Calculated properties

crystal & symmetry & system & method & formation energy [eV/atom] \\
\hline
tetragonal Ba1 F2 O5 Ta2 & I4/mmm & - & r²SCAN+rVV10 & -3.35 \\
AuTa5AsN3 & P3m1 & no spin & DFT-r2SCAN & -0.68 \\
rhombohedral Ag1 Cs2 I1 & R-3m & - & DFT-HSE06 & -0.78 \\
tetragonal Li2 Ni1 O4 Zr1 & P4/mmm & - & DFT-PBE & -2.11 \\
orthorhombic Cu2 I3 Rb1 & Pnma & - & r²SCAN+rVV10 & -0.69 \\
trigonal Al2 C1 Mg1 S2 & P-3m1 & - & DFT-PBE & -0.55 \\
monoclinic I1 Se1 V1 & P21/m & - & r²SCAN+rVV10 & -0.84 \\
tetragonal In1 Li1 Se4 Zn2 & P-42m & - & DFT-r2SCAN & -0.94 \\
monoclinic Ca2 O6 Ru1 Sc1 & P21/c & - & DFT-r2SCAN & -2.77 \\
orthorhombic B4 Eu1 Mn1 & Cmmm & - & DFT-r2SCAN & -0.44 \\
orthorhombic Cr1 F1 O1 & Pmn21 & - & r²SCAN+rVV10 & -2.73 \\
KBa3SnSb & R3m & - & r²SCAN+rVV10 & -0.84 \\
hexagonal B6 Cr1 V2 & P6/mmm & no spin & DFT-r2SCAN & -0.59 \\
cubic Cu1 Gd2 Zn1 & Fm-3m & - & DFT-PBE & -0.27 \\
tetragonal Al1 La2 O6 Sc1 & I4/m & - & DFT-PBE & -3.36 \\
Dy2CBr2 & P-3m1 & - & DFT-PBE & -1.31 \\